r2SCAN meta-GGA run on ScRu2Al (space group P4/mmm) finished: atomic volume = 14.7 Å3/atom
r2SCAN meta-GGA run on Pt4CuZnAl2 (space group R-3m) finished: hyperbolic window width = 0.00 eV, mean interband ε″ (800–2500 nm) = 14
r2SCAN shifted to the HSE06 gap + spin-orbit coupling run on Rb2PbCd2Te4 (space group #12) finished: n at 589 nm along the indicatrix axis 30° from the crystallographic c axis = 3.19, RI at 589 nm (vibration direction 10° from a) = 3.28, refractive index for 589 nm light polarised parallel to the b-axis = 3.39
r2SCAN meta-GGA run on YPt2Zn (space group #166) finished: absorption cross section per particle volume (C_abs/V) for a small sphere immersed in water, 400 to 700 nm = 18 μm²/μm³, absorption cross section per particle volume (C_abs/V) for a small sphere immersed in water, 700 to 1350 nm = 5.1 μm²/μm³